Calculated properties

Compound & System & Method & Remark & μ_Re (Hirshfeld) [μ_B] & Total spin moment M$_{tot}$ [μ_B] \\
\hline
single Re atom on S-deficient freestanding monolayer 1T-ZrS$_2$, one S atom removed from the top surface & initial adsorption site, atom arriving from below & r2SCAN+rVV10 & the spin state depends on the k-mesh & 1.27 & 3 \\